First-principles data

Ta$_2$OsB$_2$ [P4/mnc, No. 128] (r2SCAN structure) was studied in r2SCAN with spin–orbit coupling + Boltzmann transport with a constant relaxation time (remark: the same calculation in r2SCAN missed its lab check on Hall coefficients for a constant mean free path; the mean Hall coefficient's sign depends on the scattering that is assumed), where its ordinary Hall coefficient for B ∥ a and ω$_{cτ}$ ≪ 1 at 295 K (R$_H$ < 0 for electrons) equals 3.17 ×10⁻¹⁰ m³/C, its initial slope dρ_H/dB of the ordinary Hall resistivity at 295 K for B ∥ c (negative if electron-like) equals -14.6 ×10⁻¹⁰ m³/C and its direction-averaged ordinary low-field Hall coefficient R$_H$ at 295 K (negative for electrons) equals -2.74 ×10⁻¹⁰ m³/C.
Rh4Pb5 [Fmmm] (r2SCAN structure, axes a < b < c) was studied in LAK + Boltzmann transport with a constant mean free path (remark: the same calculation in r2SCAN missed its lab check; a component's sign depends on the scattering that is assumed), where its ordinary Hall coefficient for B ∥ a and ω$_{cτ}$ ≪ 1 at 295 K (R$_H$ < 0 for electrons) equals 5.57 ×10⁻¹⁰ m³/C, its weak-field ordinary Hall coefficient at 295 K with the magnetic field along the b axis equals -0.939 ×10⁻¹⁰ m³/C, its initial slope dρ_H/dB of the ordinary Hall resistivity at 295 K for B ∥ c (negative if electron-like) equals 4.36 ×10⁻¹⁰ m³/C and its direction-averaged ordinary low-field Hall coefficient R$_H$ at 295 K (negative for electrons) equals 3.00 ×10⁻¹⁰ m³/C.
Within PBEsol + Boltzmann transport with a constant relaxation time, Y2Ni2In [Cmmm] (r2SCAN structure, axes c < a < b) (remark: the same calculation in r2SCAN missed its lab check on Hall coefficients for a constant mean free path; a component's sign depends on the scattering that is assumed; so anisotropic that a polycrystal's value can lie far from the mean) is found to have an ordinary Hall coefficient for B ∥ a and ω$_{cτ}$ ≪ 1 at 295 K (R$_H$ < 0 for electrons) of -2.74 ×10⁻¹⁰ m³/C, a weak-field ordinary Hall coefficient at 295 K with the magnetic field along the b axis of -0.079 ×10⁻¹⁰ m³/C, an initial slope dρ_H/dB of the ordinary Hall resistivity at 295 K for B ∥ c (negative if electron-like) of -1.43 ×10⁻¹⁰ m³/C and a direction-averaged ordinary low-field Hall coefficient R$_H$ at 295 K (negative for electrons) of -1.42 ×10⁻¹⁰ m³/C.
Within r2SCAN with spin–orbit coupling + Boltzmann transport with a constant relaxation time, zirconium monophosphide [Fm$\bar{3}$m, No. 225] (r2SCAN structure) (remark: the same calculation in r2SCAN missed its lab check on Hall coefficients for a constant mean free path) is found to have a low-field Hall coefficient R$_0$ at T = 295 K of -2.06 ×10⁻¹⁰ m³/C.
BaPt$_2$ [Fd$\bar{3}$m, No. 227] (r2SCAN structure) was studied in r2SCAN + Boltzmann transport with a constant relaxation time (remark: this method missed its lab check on Hall coefficients for a constant mean free path; the mean Hall coefficient's sign depends on the scattering that is assumed), where its low-field Hall coefficient R$_0$ at T = 295 K equals 2.17 ×10⁻¹⁰ m³/C.
CaRh$_6$As$_4$ [P$\bar{6}$m2, No. 187] (r2SCAN structure) was studied in LAK + Boltzmann transport with a constant relaxation time (remark: the same calculation in r2SCAN missed its lab check on Hall coefficients for a constant mean free path), where its ordinary Hall coefficient for B ∥ a and ω$_{cτ}$ ≪ 1 at 295 K (R$_H$ < 0 for electrons) equals -2.10 ×10⁻¹⁰ m³/C, its initial slope dρ_H/dB of the ordinary Hall resistivity at 295 K for B ∥ c (negative if electron-like) equals 1.08 ×10⁻¹⁰ m³/C and its direction-averaged ordinary low-field Hall coefficient R$_H$ at 295 K (negative for electrons) equals -1.04 ×10⁻¹⁰ m³/C.
Within PBEsol + Boltzmann transport with a constant mean free path, ZrNiGa [P$\bar{6}$2m, No. 189] (r2SCAN structure) (remark: the same calculation in r2SCAN missed its lab check; so anisotropic that a polycrystal's value can lie far from the mean) is found to have an ordinary Hall coefficient for B ∥ a and ω$_{cτ}$ ≪ 1 at 295 K (R$_H$ < 0 for electrons) of -1.76 ×10⁻¹⁰ m³/C, an initial slope dρ_H/dB of the ordinary Hall resistivity at 295 K for B ∥ c (negative if electron-like) of 53.2 ×10⁻¹⁰ m³/C and a direction-averaged ordinary low-field Hall coefficient R$_H$ at 295 K (negative for electrons) of 16.6 ×10⁻¹⁰ m³/C.
Cu$_4$Al [P2$_1$3, No. 198] (r2SCAN structure) was studied in r2SCAN + Boltzmann transport with a constant mean free path (remark: this method missed its lab check; the mean Hall coefficient's sign depends on the scattering that is assumed), where its low-field Hall coefficient R$_0$ at T = 295 K equals 3.17 ×10⁻¹⁰ m³/C.
Within r2SCAN with spin–orbit coupling + Boltzmann transport with a constant mean free path, La$_7$Os$_4$C$_9$ [C2/m, No. 12] (r2SCAN structure, axes b < c < a) (remark: the same calculation in r2SCAN missed its lab check) is found to have a direction-averaged ordinary low-field Hall coefficient R$_H$ at 295 K (negative for electrons) of 6.92 ×10⁻¹⁰ m³/C.
Within HSE06 + Boltzmann transport with a constant mean free path, BaHg [Pm$\bar{3}$m, No. 221] (r2SCAN structure) (remark: the same calculation in r2SCAN missed its lab check; the mean Hall coefficient's sign depends on the scattering that is assumed) is found to have a low-field Hall coefficient R$_0$ at T = 295 K of 1.74 ×10⁻¹⁰ m³/C.
Ru4Al3B2 [P4/mmm] (r2SCAN structure) was studied in LAK + Boltzmann transport with a constant relaxation time (remark: the same calculation in r2SCAN missed its lab check on Hall coefficients for a constant mean free path; the mean Hall coefficient's sign depends on the scattering that is assumed; so anisotropic that a polycrystal's value can lie far from the mean), where its ordinary Hall coefficient for B ∥ a and ω$_{cτ}$ ≪ 1 at 295 K (R$_H$ < 0 for electrons) equals 2.14 ×10⁻¹⁰ m³/C, its initial slope dρ_H/dB of the ordinary Hall resistivity at 295 K for B ∥ c (negative if electron-like) equals -0.061 ×10⁻¹⁰ m³/C and its direction-averaged ordinary low-field Hall coefficient R$_H$ at 295 K (negative for electrons) equals 1.41 ×10⁻¹⁰ m³/C.
LaPd$_2$Al$_2$ [P4/nmm, No. 129] (r2SCAN structure) was studied in HSE06 + Boltzmann transport with a constant relaxation time (remark: the same calculation in r2SCAN missed its lab check on Hall coefficients for a constant mean free path; the mean Hall coefficient's sign depends on the scattering that is assumed; so anisotropic that a polycrystal's value can lie far from the mean), where its ordinary Hall coefficient for B ∥ a and ω$_{cτ}$ ≪ 1 at 295 K (R$_H$ < 0 for electrons) equals 0.391 ×10⁻¹⁰ m³/C, its initial slope dρ_H/dB of the ordinary Hall resistivity at 295 K for B ∥ c (negative if electron-like) equals 1.89 ×10⁻¹⁰ m³/C and its direction-averaged ordinary low-field Hall coefficient R$_H$ at 295 K (negative for electrons) equals 0.891 ×10⁻¹⁰ m³/C.
Within PBEsol + Boltzmann transport with a constant relaxation time, Chevrel phase CaMo$_6$S$_8$ (r2SCAN structure) (remark: the same calculation in r2SCAN missed its lab check on Hall coefficients for a constant mean free path) is found to have an ordinary Hall coefficient for B ∥ a and ω$_{cτ}$ ≪ 1 at 295 K (R$_H$ < 0 for electrons) of 3.97 ×10⁻¹⁰ m³/C, an initial slope dρ_H/dB of the ordinary Hall resistivity at 295 K for B ∥ c (negative if electron-like) of 3.29 ×10⁻¹⁰ m³/C and a direction-averaged ordinary low-field Hall coefficient R$_H$ at 295 K (negative for electrons) of 3.74 ×10⁻¹⁰ m³/C.
CsCu4S3 [P4/mmm] (r2SCAN structure) was studied in r2SCAN with spin–orbit coupling + Boltzmann transport with a constant mean free path (remark: the same calculation in r2SCAN missed its lab check; so anisotropic that a polycrystal's value can lie far from the mean), where its ordinary Hall coefficient for B ∥ a and ω$_{cτ}$ ≪ 1 at 295 K (R$_H$ < 0 for electrons) equals 4.39 ×10⁻¹⁰ m³/C, its initial slope dρ_H/dB of the ordinary Hall resistivity at 295 K for B ∥ c (negative if electron-like) equals 7.99 ×10⁻¹⁰ m³/C and its direction-averaged ordinary low-field Hall coefficient R$_H$ at 295 K (negative for electrons) equals 5.59 ×10⁻¹⁰ m³/C.
Cs$_5$Hg$_{19}$ [I4/m, No. 87] (r2SCAN structure) was studied in HSE06 + Boltzmann transport with a constant relaxation time (remark: the same calculation in r2SCAN missed its lab check on Hall coefficients for a constant mean free path), where its ordinary Hall coefficient for B ∥ a and ω$_{cτ}$ ≪ 1 at 295 K (R$_H$ < 0 for electrons) equals -38.5 ×10⁻¹⁰ m³/C, its initial slope dρ_H/dB of the ordinary Hall resistivity at 295 K for B ∥ c (negative if electron-like) equals -23.7 ×10⁻¹⁰ m³/C and its direction-averaged ordinary low-field Hall coefficient R$_H$ at 295 K (negative for electrons) equals -33.6 ×10⁻¹⁰ m³/C.
Within r2SCAN with spin–orbit coupling + Boltzmann transport with a constant mean free path, CaPdPb [P$\bar{6}$2m, No. 189] (r2SCAN structure) (remark: the same calculation in r2SCAN missed its lab check) is found to have an ordinary Hall coefficient for B ∥ a and ω$_{cτ}$ ≪ 1 at 295 K (R$_H$ < 0 for electrons) of 2.35 ×10⁻¹⁰ m³/C, an initial slope dρ_H/dB of the ordinary Hall resistivity at 295 K for B ∥ c (negative if electron-like) of 8.27 ×10⁻¹⁰ m³/C and a direction-averaged ordinary low-field Hall coefficient R$_H$ at 295 K (negative for electrons) of 4.32 ×10⁻¹⁰ m³/C.
fluorite-type niobium dihydride [Fm$\bar{3}$m, No. 225] (r2SCAN structure) was studied in LAK + Boltzmann transport with a constant relaxation time (remark: the same calculation in r2SCAN missed its lab check on Hall coefficients for a constant mean free path), where its low-field Hall coefficient R$_0$ at T = 295 K equals -1.73 ×10⁻¹⁰ m³/C.
full-Heusler Ni$_2$ZrSn (r2SCAN structure) was studied in HSE06 + Boltzmann transport with a constant mean free path (remark: the same calculation in r2SCAN missed its lab check), where its low-field Hall coefficient R$_0$ at T = 295 K equals 3.86 ×10⁻¹⁰ m³/C.
YCoAl$_2$ [Cmcm, No. 63] (r2SCAN structure, axes a < c < b) was studied in r2SCAN with spin–orbit coupling + Boltzmann transport with a constant relaxation time (remark: the same calculation in r2SCAN missed its lab check on Hall coefficients for a constant mean free path), where its ordinary Hall coefficient for B ∥ a and ω$_{cτ}$ ≪ 1 at 295 K (R$_H$ < 0 for electrons) equals -1.39 ×10⁻¹⁰ m³/C, its weak-field ordinary Hall coefficient at 295 K with the magnetic field along the b axis equals 2.37 ×10⁻¹⁰ m³/C, its initial slope dρ_H/dB of the ordinary Hall resistivity at 295 K for B ∥ c (negative if electron-like) equals -1.29 ×10⁻¹⁰ m³/C and its direction-averaged ordinary low-field Hall coefficient R$_H$ at 295 K (negative for electrons) equals -0.101 ×10⁻¹⁰ m³/C.
YNiGa$_4$ [Cmcm, No. 63] (r2SCAN structure, axes a < c < b) was studied in r2SCAN + Boltzmann transport with a constant mean free path (remark: this method missed its lab check), where its ordinary Hall coefficient for B ∥ a and ω$_{cτ}$ ≪ 1 at 295 K (R$_H$ < 0 for electrons) equals -0.036 ×10⁻¹⁰ m³/C, its weak-field ordinary Hall coefficient at 295 K with the magnetic field along the b axis equals 2.87 ×10⁻¹⁰ m³/C, its initial slope dρ_H/dB of the ordinary Hall resistivity at 295 K for B ∥ c (negative if electron-like) equals 3.49 ×10⁻¹⁰ m³/C and its direction-averaged ordinary low-field Hall coefficient R$_H$ at 295 K (negative for electrons) equals 2.11 ×10⁻¹⁰ m³/C.
Within LAK + Boltzmann transport with a constant relaxation time, tungsten diarsenide [C2/m, No. 12] (r2SCAN structure, axes b < c < a) (remark: the same calculation in r2SCAN missed its lab check on Hall coefficients for a constant mean free path; a component's sign depends on the scattering that is assumed; so anisotropic that a polycrystal's value can lie far from the mean) is found to have a direction-averaged ordinary low-field Hall coefficient R$_H$ at 295 K (negative for electrons) of -1.79 ×10⁻¹⁰ m³/C.
Cs$_2$Cu$_5$Se$_4$ [Cmcm, No. 63] (r2SCAN structure, axes a < c < b) was studied in HSE06 + Boltzmann transport with a constant relaxation time (remark: the same calculation in r2SCAN missed its lab check on Hall coefficients for a constant mean free path; a component's sign depends on the scattering that is assumed; so anisotropic that a polycrystal's value can lie far from the mean; numerically unsure, as it hardly conducts in one direction), where its ordinary Hall coefficient for B ∥ a and ω$_{cτ}$ ≪ 1 at 295 K (R$_H$ < 0 for electrons) equals 311 ×10⁻¹⁰ m³/C, its weak-field ordinary Hall coefficient at 295 K with the magnetic field along the b axis equals 7.21 ×10⁻¹⁰ m³/C, its initial slope dρ_H/dB of the ordinary Hall resistivity at 295 K for B ∥ c (negative if electron-like) equals -9.16 ×10⁻¹⁰ m³/C and its direction-averaged ordinary low-field Hall coefficient R$_H$ at 295 K (negative for electrons) equals 103 ×10⁻¹⁰ m³/C.
Within PBEsol + Boltzmann transport with a constant relaxation time, Cr2B [I4/mcm] (r2SCAN structure) (remark: the same calculation in r2SCAN missed its lab check on Hall coefficients for a constant mean free path; the lattice has imaginary phonons at 295 K in one or more functionals; a component's sign depends on the scattering that is assumed; so anisotropic that a polycrystal's value can lie far from the mean) is found to have an ordinary Hall coefficient for B ∥ a and ω$_{cτ}$ ≪ 1 at 295 K (R$_H$ < 0 for electrons) of -1.93 ×10⁻¹⁰ m³/C, an initial slope dρ_H/dB of the ordinary Hall resistivity at 295 K for B ∥ c (negative if electron-like) of -1.93 ×10⁻¹⁰ m³/C and a direction-averaged ordinary low-field Hall coefficient R$_H$ at 295 K (negative for electrons) of -1.93 ×10⁻¹⁰ m³/C.
Within r2SCAN with spin–orbit coupling + Boltzmann transport with a constant mean free path, SrRh$_6$As$_4$ [P$\bar{6}$m2, No. 187] (r2SCAN structure) (remark: the same calculation in r2SCAN missed its lab check; a component's sign depends on the scattering that is assumed) is found to have an ordinary Hall coefficient for B ∥ a and ω$_{cτ}$ ≪ 1 at 295 K (R$_H$ < 0 for electrons) of -1.25 ×10⁻¹⁰ m³/C, an initial slope dρ_H/dB of the ordinary Hall resistivity at 295 K for B ∥ c (negative if electron-like) of 0.702 ×10⁻¹⁰ m³/C and a direction-averaged ordinary low-field Hall coefficient R$_H$ at 295 K (negative for electrons) of -0.601 ×10⁻¹⁰ m³/C.
Within r2SCAN with spin–orbit coupling + Boltzmann transport with a constant relaxation time, LuNiSn [Pnma, No. 62] (r2SCAN structure, axes b < a < c) (remark: the same calculation in r2SCAN missed its lab check on Hall coefficients for a constant mean free path) is found to have an ordinary Hall coefficient for B ∥ a and ω$_{cτ}$ ≪ 1 at 295 K (R$_H$ < 0 for electrons) of 6.85 ×10⁻¹⁰ m³/C, a weak-field ordinary Hall coefficient at 295 K with the magnetic field along the b axis of 0.198 ×10⁻¹⁰ m³/C, an initial slope dρ_H/dB of the ordinary Hall resistivity at 295 K for B ∥ c (negative if electron-like) of 3.06 ×10⁻¹⁰ m³/C and a direction-averaged ordinary low-field Hall coefficient R$_H$ at 295 K (negative for electrons) of 3.37 ×10⁻¹⁰ m³/C.
Within r2SCAN + Boltzmann transport with a constant relaxation time, SrGa$_2$H$_2$ [P$\bar{3}$m1, No. 164] (r2SCAN structure) (remark: this method missed its lab check on Hall coefficients for a constant mean free path; its Fermi surface is small, so slight doping could change this greatly; the mean Hall coefficient's sign depends on the scattering that is assumed) is found to have an ordinary Hall coefficient for B ∥ a and ω$_{cτ}$ ≪ 1 at 295 K (R$_H$ < 0 for electrons) of -54.0 ×10⁻¹⁰ m³/C, an initial slope dρ_H/dB of the ordinary Hall resistivity at 295 K for B ∥ c (negative if electron-like) of 390 ×10⁻¹⁰ m³/C and a direction-averaged ordinary low-field Hall coefficient R$_H$ at 295 K (negative for electrons) of 93.8 ×10⁻¹⁰ m³/C.
Within LAK + Boltzmann transport with a constant mean free path, KGa [Pnma, No. 62] (r2SCAN structure, axes b < c < a) (remark: the same calculation in r2SCAN missed its lab check; the mean Hall coefficient's sign depends on the scattering that is assumed; may not be converged; so anisotropic that a polycrystal's value can lie far from the mean; numerically unsure, as it hardly conducts in one direction) is found to have an ordinary Hall coefficient for B ∥ a and ω$_{cτ}$ ≪ 1 at 295 K (R$_H$ < 0 for electrons) of 4.52 ×10⁻¹⁰ m³/C, a weak-field ordinary Hall coefficient at 295 K with the magnetic field along the b axis of -64.2 ×10⁻¹⁰ m³/C, an initial slope dρ_H/dB of the ordinary Hall resistivity at 295 K for B ∥ c (negative if electron-like) of 30.0 ×10⁻¹⁰ m³/C and a direction-averaged ordinary low-field Hall coefficient R$_H$ at 295 K (negative for electrons) of -9.91 ×10⁻¹⁰ m³/C.
KAu$_4$In$_2$ [I4/mcm, No. 140] (r2SCAN structure) was studied in HSE06 + Boltzmann transport with a constant mean free path (remark: the same calculation in r2SCAN missed its lab check; so anisotropic that a polycrystal's value can lie far from the mean), where its ordinary Hall coefficient for B ∥ a and ω$_{cτ}$ ≪ 1 at 295 K (R$_H$ < 0 for electrons) equals -1.64 ×10⁻¹⁰ m³/C, its initial slope dρ_H/dB of the ordinary Hall resistivity at 295 K for B ∥ c (negative if electron-like) equals 3.04 ×10⁻¹⁰ m³/C and its direction-averaged ordinary low-field Hall coefficient R$_H$ at 295 K (negative for electrons) equals -0.081 ×10⁻¹⁰ m³/C.
BaPd$_2$As$_2$ [I4/mmm, No. 139] (r2SCAN structure) was studied in LAK + Boltzmann transport with a constant relaxation time (remark: the same calculation in r2SCAN missed its lab check on Hall coefficients for a constant mean free path; a component's sign depends on the scattering that is assumed; so anisotropic that a polycrystal's value can lie far from the mean), where its ordinary Hall coefficient for B ∥ a and ω$_{cτ}$ ≪ 1 at 295 K (R$_H$ < 0 for electrons) equals 0.934 ×10⁻¹⁰ m³/C, its initial slope dρ_H/dB of the ordinary Hall resistivity at 295 K for B ∥ c (negative if electron-like) equals 1.39 ×10⁻¹⁰ m³/C and its direction-averaged ordinary low-field Hall coefficient R$_H$ at 295 K (negative for electrons) equals 1.09 ×10⁻¹⁰ m³/C.
Li$_2$CdGe [Fm$\bar{3}$m, No. 225] (r2SCAN structure) was studied in r2SCAN + Boltzmann transport with a constant relaxation time (remark: this method missed its lab check on Hall coefficients for a constant mean free path; the lattice has imaginary phonons at 295 K in one or more functionals; the mean Hall coefficient's sign depends on the scattering that is assumed), where its low-field Hall coefficient R$_0$ at T = 295 K equals -1.43 ×10⁻¹⁰ m³/C.
TiNiAs [Pnma, No. 62] (r2SCAN structure, axes b < a < c) was studied in LAK + Boltzmann transport with a constant mean free path (remark: the same calculation in r2SCAN missed its lab check; a component's sign depends on the scattering that is assumed), where its ordinary Hall coefficient for B ∥ a and ω$_{cτ}$ ≪ 1 at 295 K (R$_H$ < 0 for electrons) equals 2.79 ×10⁻¹⁰ m³/C, its weak-field ordinary Hall coefficient at 295 K with the magnetic field along the b axis equals 1.38 ×10⁻¹⁰ m³/C, its initial slope dρ_H/dB of the ordinary Hall resistivity at 295 K for B ∥ c (negative if electron-like) equals 0.618 ×10⁻¹⁰ m³/C and its direction-averaged ordinary low-field Hall coefficient R$_H$ at 295 K (negative for electrons) equals 1.60 ×10⁻¹⁰ m³/C.
La$_4$B$_4$Cl$_5$ [C2/m, No. 12] (r2SCAN structure, axes b < c < a) was studied in r2SCAN with spin–orbit coupling + Boltzmann transport with a constant relaxation time (remark: the same calculation in r2SCAN missed its lab check on Hall coefficients for a constant mean free path; may not be converged; so anisotropic that a polycrystal's value can lie far from the mean; numerically unsure, as it hardly conducts in one direction), where its direction-averaged ordinary low-field Hall coefficient R$_H$ at 295 K (negative for electrons) equals 65.5 ×10⁻¹⁰ m³/C.